First-principles data

At the LDA level, zinc blende AlN (cell relaxed to zero stress) (remark: the same calculation in HSE06 missed its lab check) shows a calculated energy band gap of 3.2 eV.
At the HSE06 on r2SCAN+rVV10 geometries level, the 180° DW on (010) in o-HfO₂ (Pca21) (with the tetragonal pattern reversed and the polar layers shifted by half a cell, at +2% biaxial strain across the polar axis) (remark: not checked against measurements) shows a calculated energy band gap (of a single domain, on the supercell's k-mesh) of 6.1 eV, a calculated energy band gap (with the walls, on the supercell's k-mesh) of 5.6 eV, a valence band maximum relative to that of a single domain of 0.24 eV and a CBM relative to the single-domain CBM of -0.23 eV.